| Crystal | Space group | Case | Theory | Remark | Result |
|---|---|---|---|---|---|
| (010)-oriented Y4N2Te3 surface | No. 12 | d_slab = 4.0 Å | AM05 | - | electron affinity (EA) 2.9 eV |
| (001)-oriented Rb2SbF5 surface | No. 63 | d_slab = 10.2 Å | r²SCAN+D4 | - | electron affinity (EA) 1.5 eV |
| NpIrSn | P-62m | - | HSE06 | - | density of states N(E) averaged over approximately EF ± 0.4 eV 0.368 states/eV per atom; spin polarisation in the vicinity of the Fermi level 56.52 %; max. atomic spin moment ms 3.119 μB |
| BaBe2ZnB2O6F2 | P-3 | neutral B-on-Be antisite, 42-atom cell | HSE06 | - | computed width of the largest electronic gap close to EF 6.736 eV; computed energy separation between the highest filled and lowest empty states 0.000 eV |
| (11-20)-oriented intermetallic BaAgZn2 surface | No. 160 | d_slab = 11.2 Å | HSE06 | doubtful: it includes the strain energy of another functional's geometry | specific surface energy 0.7 J/m^2 |
| (110)-oriented intermetallic MnAuCuAl surface | No. 216 | d_slab = 4.3 Å | PBEsol | - | specific surface energy 1.4 J/m^2 |
| magnesium scandium nitride (MgSc2N) | No. 194 | (11-20) surface, d_slab = 4.8 Å | HSEsol | doubtful: it includes the strain energy of another functional's geometry | specific surface energy 1.5 J/m^2 |
| CdHg2Zn2Se5 | Cm | - | HSE06 | - | computed width of the largest electronic gap close to EF 0.786 eV; computed energy separation between the highest filled and lowest empty states 0.786 eV |
| hafnium titanium aluminum carbide (HfTi5AlC3) | No. 160 | neutral Al_C (site 1 of 3), 40-atom host supercell, chemical potentials taken from the elemental phases | PBEsol | - | ΔEf 5.5 eV |
| Fr2SnI4 | I4/mmm | - | PBEsol | - | formation energy per atom -1.2 eV/atom |
| intermetallic LaAg3Al2 | No. 191 | Pb_Al, substituted fraction x = 1/12 | HSE12 | - | density of states N(E) averaged over approximately EF ± 0.4 eV 0.426 states/eV per atom |
| ruthenium silicide (Ru5Si3) | No. 193 | neutral Si_Ru (14-fold site), supercell of 32 atoms, under ruthenium-rich conditions | PET-OMat-S (machine-learned potential) | - | ΔEf 1.2 eV |
| Mg2Pd5Ag3Au2 | Cm | - | SevenNet-l3i5 (machine-learned potential) | - | isotropic shear modulus μ (Hill approximation) 34.96 GPa; aggregate Young's modulus Y (VRH) 95.20 GPa; highest Γ-point phonon frequency of the simulation cell 234.9 cm-1; enthalpy of mixing ΔH_mix from the C2/m end members Mg2Pd5Au5 and Mg2Pd5Ag5 -24.95 meV atom⁻¹; Poisson's ratio νH in the Hill approximation 0.361; polycrystalline P-wave velocity 3.872 km/s |
| SiO2 | No. 72 | Ir_Si (site 1 of 2), 16.7% Ir doping | r²SCAN | - | net spin magnetisation per cell 1 μB; max. atomic spin moment ms 0.468 μB |
| CsPS3 | No. 71 | neutral V_S (4-fold site), 40-atom host supercell, chemical potentials taken from the elemental phases | LDA | doubtful: it includes the strain energy of another functional's geometry | ΔEf 1.1 eV |
| magnesium gallium arsenide (MgGaAs) | No. 5 | (100) surface, d_slab = 11.1 Å | HSE12 | - | electron affinity (EA) 4.0 eV |
| copper zinc gallium sulfide (CuZnGaS3) | No. 8 | - | r²SCAN+D4 | - | formation energy per atom -0.8 eV/atom |
| Mg4Pt2GaSi | P-6m2 | - | HSE06 | - | density of states N(E) averaged over approximately EF ± 0.4 eV 0.152 states/eV per atom |
| magnesium nickel oxide (Mg2NiO3) | No. 164 | - | r²SCAN | - | total magnetic moment per atom 0.3 μB per atom |
| Zr4CoPd | P4/mcc | (101) surface, 8.2 Å film | PET-OMat-S (machine-learned potential) | - | specific surface energy 1.6 J/m^2 |
| chromium selenide (Cr3Se4) | No. 2 | vanadium-on-Cr substitution (site 1 of 2), substituted fraction x = 1/12 | HSE06 | - | density of states N(E) averaged over approximately EF ± 0.4 eV 0.022 states/eV per atom; spin polarisation in the vicinity of the Fermi level 11.92 %; net spin magnetisation per cell 1 μB; max. atomic spin moment ms 3.453 μB |
| (110)-oriented intermetallic Y5PdAl4 surface | No. 123 | d_slab = 5.0 Å | r²SCAN | - | average nearest-neighbour interatomic distance 2.986 Å; distance between the top and bottom atomic planes of the slab 3.524 Å; shortest interatomic distance 2.771 Å |
| magnesium iron bismuth oxide (MgFeBi2O6) | No. 146 | - | LDA+U | - | density of states N(E) averaged over approximately EF ± 0.4 eV 0.318 states/eV per atom; spin polarisation in the vicinity of the Fermi level 75.35 %; max. atomic spin moment ms 3.710 μB |
| zirconium molybdenum boride (Zr2MoB6) | No. 191 | neutral V_B, 27-atom host supercell, chemical potentials taken from the elemental phases | PBEsol | - | ΔEf 1.6 eV |